{"compound": "RbK2Au3P2", "space_group": "R-3m", "method": "Boltzmann equation in r²SCAN+rVV10", "fractional contribution of intermode tunnelling to κph at room temperature from the phonon Boltzmann equation in r2SCAN [%]": 10.11, "r2SCAN Boltzmann-transport lattice thermal conductivity anisotropy (highest/lowest direction) at room temperature": 1.03, "smallest principal value of the lattice thermal conductivity tensor at room temperature from the Boltzmann transport equation with r²SCAN [W/m·K]": 0.76, "average frequency-normalised phonon linewidth at room temperature (Boltzmann transport, r2SCAN) [%]": 3.74, "average lattice thermal conductivity at room temperature from the Boltzmann transport equation with r2SCAN [W/m·K]": 0.77}
{"compound": "orthorhombic BaCeO3", "space_group": "Pnma", "method": "Boltzmann equation in r²SCAN", "fractional contribution of intermode tunnelling to κph at room temperature from the phonon Boltzmann equation in r2SCAN [%]": 22.03, "r2SCAN Boltzmann-transport lattice thermal conductivity anisotropy (highest/lowest direction) at room temperature": 1.09, "smallest principal value of the lattice thermal conductivity tensor at room temperature from the Boltzmann transport equation with r²SCAN [W/m·K]": 1.80, "average frequency-normalised phonon linewidth at room temperature (Boltzmann transport, r2SCAN) [%]": 5.04, "mean phonon thermal conductivity at room temperature calculated with the r2SCAN functional [W/m·K]": 1.9}
{"compound": "MgZn3Te4", "space_group": "I-42m", "method": "Boltzmann equation in r²SCAN+rVV10", "fractional contribution of intermode tunnelling to κph at room temperature from the phonon Boltzmann equation in r2SCAN [%]": 0.71, "r2SCAN Boltzmann-transport lattice thermal conductivity anisotropy (highest/lowest direction) at room temperature": 1.03, "smallest principal value of the lattice thermal conductivity tensor at room temperature from the Boltzmann transport equation with r²SCAN [W/m·K]": 12.75, "average frequency-normalised phonon linewidth at room temperature (Boltzmann transport, r2SCAN) [%]": 1.03, "isotropically averaged lattice contribution to the thermal conductivity at room temperature (vdW-corrected r2SCAN) [W/m·K]": 13.0}
{"compound": "Sc2TeS2", "space_group": "Immm", "method": "Boltzmann equation in r²SCAN", "fractional contribution of intermode tunnelling to κph at room temperature from the phonon Boltzmann equation in r2SCAN [%]": 2.55, "r2SCAN Boltzmann-transport lattice thermal conductivity anisotropy (highest/lowest direction) at room temperature": 1.71, "smallest principal value of the lattice thermal conductivity tensor at room temperature from the Boltzmann transport equation with r²SCAN [W/m·K]": 4.41, "mean fractional phonon linewidth ⟨Γ/ω⟩ at room temperature from r²SCAN [%]": 2.9, "average lattice thermal conductivity at room temperature from the Boltzmann transport equation with r2SCAN [W/m·K]": 6.15}
{"compound": "Ga4Sb3P", "space_group": "P-43m", "method": "Boltzmann equation in r²SCAN+rVV10", "fractional contribution of intermode tunnelling to κph at room temperature from the phonon Boltzmann equation in r2SCAN [%]": 0.71, "r2SCAN Boltzmann-transport lattice thermal conductivity anisotropy (highest/lowest direction) at room temperature": 1.00, "smallest principal value of the lattice thermal conductivity tensor at room temperature from the Boltzmann transport equation with r²SCAN [W/m·K]": 22.63, "average frequency-normalised phonon linewidth at room temperature (Boltzmann transport, r2SCAN) [%]": 0.63, "isotropically averaged lattice contribution to the thermal conductivity at room temperature (vdW-corrected r2SCAN) [W/m·K]": 22.63}
{"compound": "ordered Mg0.5Cd0.5Te0.5S0.5", "space_group": "R3m", "method": "Boltzmann equation in r²SCAN+rVV10", "fractional contribution of intermode tunnelling to κph at room temperature from the phonon Boltzmann equation in r2SCAN [%]": 1.14, "r2SCAN Boltzmann-transport lattice thermal conductivity anisotropy (highest/lowest direction) at room temperature": 1.50, "smallest principal value of the lattice thermal conductivity tensor at room temperature from the Boltzmann transport equation with r²SCAN [W/m·K]": 5.22, "average frequency-normalised phonon linewidth at room temperature (Boltzmann transport, r2SCAN) [%]": 1.35, "average lattice thermal conductivity at room temperature from the Boltzmann transport equation with r2SCAN [W/m·K]": 6.97}
{"compound": "AgZnInS3", "space_group": "Cm", "method": "Boltzmann equation in r²SCAN+rVV10", "fractional contribution of intermode tunnelling to κph at room temperature from the phonon Boltzmann equation in r2SCAN [%]": 4.24, "r2SCAN Boltzmann-transport lattice thermal conductivity anisotropy (highest/lowest direction) at room temperature": 1.56, "smallest principal value of the lattice thermal conductivity tensor at room temperature from the Boltzmann transport equation with r²SCAN [W/m·K]": 1.61, "average frequency-normalised phonon linewidth at room temperature (Boltzmann transport, r2SCAN) [%]": 2.50, "average lattice thermal conductivity at room temperature from the Boltzmann transport equation with r2SCAN [W/m·K]": 2.01}
{"compound": "LiTa3O8", "space_group": "P2_1/c", "method": "Boltzmann equation in r²SCAN", "fractional contribution of intermode tunnelling to κph at room temperature from the phonon Boltzmann equation in r2SCAN [%]": 16.91, "r2SCAN Boltzmann-transport lattice thermal conductivity anisotropy (highest/lowest direction) at room temperature": 1.48, "smallest principal value of the lattice thermal conductivity tensor at room temperature from the Boltzmann transport equation with r²SCAN [W/m·K]": 2.68, "average frequency-normalised phonon linewidth at room temperature (Boltzmann transport, r2SCAN) [%]": 2.77, "mean phonon thermal conductivity at room temperature calculated with the r2SCAN functional [W/m·K]": 3.28}
{"compound": "CaGaON", "space_group": "Pca21", "method": "Boltzmann equation in r²SCAN", "fractional contribution of intermode tunnelling to κph at room temperature from the phonon Boltzmann equation in r2SCAN [%]": 8.70, "r2SCAN Boltzmann-transport lattice thermal conductivity anisotropy (highest/lowest direction) at room temperature": 1.42, "smallest principal value of the lattice thermal conductivity tensor at room temperature from the Boltzmann transport equation with r²SCAN [W/m·K]": 5.91, "average frequency-normalised phonon linewidth at room temperature (Boltzmann transport, r2SCAN) [%]": 2.49, "mean phonon thermal conductivity at room temperature calculated with the r2SCAN functional [W/m·K]": 7.16}
{"compound": "ordered AuGa0.5Al0.5O2", "space_group": "P-3m1", "method": "Boltzmann equation in r²SCAN", "fractional contribution of intermode tunnelling to κph at room temperature from the phonon Boltzmann equation in r2SCAN [%]": 1.00, "r2SCAN Boltzmann-transport lattice thermal conductivity anisotropy (highest/lowest direction) at room temperature": 1.05, "smallest principal value of the lattice thermal conductivity tensor at room temperature from the Boltzmann transport equation with r²SCAN [W/m·K]": 25.86, "average frequency-normalised phonon linewidth at room temperature (Boltzmann transport, r2SCAN) [%]": 1.10, "mean phonon thermal conductivity at room temperature calculated with the r2SCAN functional [W/m·K]": 26.3}
{"compound": "GeSi2Te6", "space_group": "C2/c", "method": "Boltzmann equation in r²SCAN+rVV10", "fractional contribution of intermode tunnelling to κph at room temperature from the phonon Boltzmann equation in r2SCAN [%]": 11.09, "r2SCAN Boltzmann-transport lattice thermal conductivity anisotropy (highest/lowest direction) at room temperature": 1.41, "smallest principal value of the lattice thermal conductivity tensor at room temperature from the Boltzmann transport equation with r²SCAN [W/m·K]": 0.79, "average frequency-normalised phonon linewidth at room temperature (Boltzmann transport, r2SCAN) [%]": 1.84, "average lattice thermal conductivity at room temperature from the Boltzmann transport equation with r2SCAN [W/m·K]": 0.92}
{"compound": "La2Pd2O5", "space_group": "P4_2/m", "method": "Boltzmann equation in r²SCAN", "fractional contribution of intermode tunnelling to κph at room temperature from the phonon Boltzmann equation in r2SCAN [%]": 3.57, "r2SCAN Boltzmann-transport lattice thermal conductivity anisotropy (highest/lowest direction) at room temperature": 1.40, "smallest principal value of the lattice thermal conductivity tensor at room temperature from the Boltzmann transport equation with r²SCAN [W/m·K]": 7.43, "mean fractional phonon linewidth ⟨Γ/ω⟩ at room temperature from r²SCAN [%]": 1.1, "average lattice thermal conductivity at room temperature from the Boltzmann transport equation with r2SCAN [W/m·K]": 8.41}
{"compound": "ilmenite-type LiNbO3", "space_group": "R-3", "method": "Boltzmann equation in r²SCAN", "fractional contribution of intermode tunnelling to κph at room temperature from the phonon Boltzmann equation in r2SCAN [%]": 19.38, "r2SCAN Boltzmann-transport lattice thermal conductivity anisotropy (highest/lowest direction) at room temperature": 1.38, "smallest principal value of the lattice thermal conductivity tensor at room temperature from the Boltzmann transport equation with r²SCAN [W/m·K]": 2.31, "average frequency-normalised phonon linewidth at room temperature (Boltzmann transport, r2SCAN) [%]": 7.49, "mean phonon thermal conductivity at room temperature calculated with the r2SCAN functional [W/m·K]": 2.89, "lab value": "LiNbO3 (trigonal, R3c): thermal conductivity 4.2 W/(m K) (298 K)"}
{"compound": "La2SnSe", "space_group": "I4_1/amd", "method": "Boltzmann equation in r²SCAN", "fractional contribution of intermode tunnelling to κph at room temperature from the phonon Boltzmann equation in r2SCAN [%]": 2.03, "mean fractional phonon linewidth ⟨Γ/ω⟩ at room temperature from r²SCAN [%]": 0.7}
{"compound": "Mg2Ga2SeS4", "space_group": "P-3m1", "method": "Boltzmann equation in r²SCAN+rVV10", "fractional contribution of intermode tunnelling to κph at room temperature from the phonon Boltzmann equation in r2SCAN [%]": 1.75, "r2SCAN Boltzmann-transport lattice thermal conductivity anisotropy (highest/lowest direction) at room temperature": 8.98, "smallest principal value of the lattice thermal conductivity tensor at room temperature from the Boltzmann transport equation with r²SCAN [W/m·K]": 1.46, "average frequency-normalised phonon linewidth at room temperature (Boltzmann transport, r2SCAN) [%]": 1.51, "isotropically averaged lattice contribution to the thermal conductivity at room temperature (vdW-corrected r2SCAN) [W/m·K]": 9.24}
{"compound": "Cd3TeS2", "space_group": "Fdd2", "method": "Boltzmann equation in r²SCAN+rVV10", "fractional contribution of intermode tunnelling to κph at room temperature from the phonon Boltzmann equation in r2SCAN [%]": 7.31, "r2SCAN Boltzmann-transport lattice thermal conductivity anisotropy (highest/lowest direction) at room temperature": 1.12, "smallest principal value of the lattice thermal conductivity tensor at room temperature from the Boltzmann transport equation with r²SCAN [W/m·K]": 2.39, "average frequency-normalised phonon linewidth at room temperature (Boltzmann transport, r2SCAN) [%]": 1.82, "average lattice thermal conductivity at room temperature from the Boltzmann transport equation with r2SCAN [W/m·K]": 2.56}